compound, symmetry, system, method, remark, total magnetic moment per atom [μB/atom]
VSe (vanadium selenide), Fm-3m, R-3m before relaxation, PBEsol, not the ground state, 1.38